compound; symmetry; system; theory; remark; result
tetragonal HfZrCu2Sn4; #99; neutral Zr vacancy, 32-atom supercell, referenced to the pure elements; r2SCAN; -; formation energy 2.55 eV
tetragonal MoFe2Pt3; #123; -; r2SCAN; -; bulk modulus 239 GPa
AgCu2Al4; R-3m; (0001) surface, 15.3 Å film; HSE06; doubtful; density of states within about 0.2 eV of the Fermi level 0.216 states/eV per atom
tetragonal Hf4CoP; #124; -; r2SCAN; -; volume 17.8 Å³/atom
La2PtSe; R-3m; (11-20) surface, 12.4 Å film; BEEF-vdW; -; work function 3.10 eV
(10-10)-oriented rhombohedral Hf6NO surface; #148; 8.0 Å thick; HSE06; -; calculated band gap 0.00 eV
(11-20)-oriented trigonal KCdSbCl6 surface; #149; 10.3 Å thick; PBEsol; -; ionization potential 6.92 eV
TiTaAl; P63/mmc; (10-10) surface, 11.8 Å film; LDA; doubtful: it includes the strain energy of another functional's geometry; surface energy 2.78 J/m2
TiAlO3; Pnma; -; r2SCAN; -; magnetic moment 0.20 μB/atom
PtBiSb; P213; (001) surface, 6.6 Å film; HSE06; -; calculated smallest direct gap 0.436 eV
hexagonal YPtNi; #189; -; PBEsol; -; "elastic constant C33 206.3 GPa; elastic constant C44 55.34 GPa; Poisson's ratio (Hill average) 0.344; longitudinal speed of sound in a polycrystal 4.363 km/s; transverse speed of sound in a polycrystal 2.127 km/s; elastic Debye temperature 276.5 K"
tetragonal Ca2CdSbBr3; #123; -; PBEsol; doubtful: the cell and its end members may not have kept one structure; energy of mixing from Ca3SbBr3 and Cd3SbBr3 in the Pm-3m structure -7.904 meV/atom
monoclinic MgZn2Al3Sb3Te3; #8; -; PBEsol; -; formation energy -0.30 eV/atom
(101)-oriented tetragonal SrGa6 surface; #125; 7.2 Å thick; PBEsol; doubtful: the cells may differ in a second way, such as a distortion that only some of them made, so their differences needn't come from the stated change; work function 3.81 eV
tetragonal Ta4AlSi; #124; neutral Ta vacancy, supercell size: 24 atoms; r2SCAN; -; density of states within about 0.4 eV of the Fermi level 0.533 states/eV per atom
MgCd2Hg2S5; Imm2; neutral Hg vacancy (site 2 of 2), 30-atom cell; GAM; doubtful: the moment doesn't fit the electron count, so bands are partly filled on this k-mesh; "calculated widest gap near the Fermi level 1.194 eV; calculated gap between filled and empty levels 0.000 eV"
trigonal Co2AlSi2; #164; As atom occupying a Co lattice site, substitution level 1/12; AM05; -; density of states within about 0.4 eV of the Fermi level 0.293 states/eV per atom
Ba4Au3; -; (10-11) thin film, ca. 9 Å thick; HSE06; -; density of states within about 0.2 eV of the Fermi level 0.816 states/eV per atom
orthorhombic Na2ZnSi2O6; #43; S atom occupying an O lattice site (site 2 of 3), substitution level 1/24; r2SCAN; -; "lattice constant a 7.161 Å; lattice constant b 21.67 Å; lattice constant c 7.487 Å; mean distance from the doped site to its nearest neighbour 2.062 Å; change in volume per atom 3.334 %"
(110)-oriented orthorhombic Sr3Mg2Au3Sn surface; #38; 8.2 Å thick; r2SCAN; -; work function 2.89 eV
monoclinic GaAlAs2; #6; neutral As self-interstitial, 48-atom supercell, referenced to the pure elements; r2SCAN+rVV10; doubtful: it includes the strain energy of another functional's geometry; formation energy 3.55 eV
tetragonal Pd4Zn2GaSn; #123; neutral Zn vacancy (14-fold site), supercell size: 32 atoms; r2SCAN+SOC; -; density of states within about 0.4 eV of the Fermi level 0.366 states/eV per atom
(10-10)-oriented rhombohedral LaAuS2 surface; #166; 7.7 Å thick; HSE06; -; electron affinity 3.97 eV
rhombohedral MgZnGa4O8; #160; neutral Ga vacancy (6-fold site), 56-atom supercell, referenced to the pure elements; HSE06; doubtful: it includes the strain energy of another functional's geometry; formation energy 10.13 eV
(010)-oriented orthorhombic AgIn5 surface; #65; 19.6 Å thick; PBEsol; -; surface energy 0.41 J/m2
tetragonal Co2AgCu; #139; -; PBEsol; -; "density of states within about 0.4 eV of the Fermi level 1.134 states/eV per atom; spin polarisation near the Fermi level -73.18 %; largest spin moment on one atom 1.731 μB"
orthorhombic Ga4PAs3; #38; neutral P vacancy, supercell size: 32 atoms; PBEsol; doubtful: the moment doesn't fit the electron count, so bands are partly filled on this k-mesh; "net spin moment of the cell 0.661 μB; largest spin moment on one atom 0.069 μB"
tetragonal Mg2ScPd3; #123; neutral Pd vacancy (next to 8 Mg and 6 Pd), supercell size: 48 atoms; MS-PBEl; -; density of states within about 0.4 eV of the Fermi level 0.423 states/eV per atom
(010)-oriented orthorhombic OsTe2 surface; #58; 6.4 Å thick; N12; -; surface energy 1.02 J/m2
rhombohedral FeZnO3; #148; Cd atom occupying a Zn lattice site, substitution level 1/8; r2SCAN; -; net spin moment of the cell 32 μB
rhombohedral Cd7ZnS7Te; #160; Ga atom occupying a Cd lattice site (site 4 of 7), substitution level 1/21; HSE06; -; "calculated widest gap near the Fermi level 0.462 eV; calculated gap between filled and empty levels 0.000 eV"
HfTiGe4; Amm2; (010) surface, 5.6 Å film; PBEsol; -; "mean distance to the nearest neighbour 2.619 Å; distance between the film's outermost nuclei 4.035 Å; shortest distance between two atoms 2.512 Å"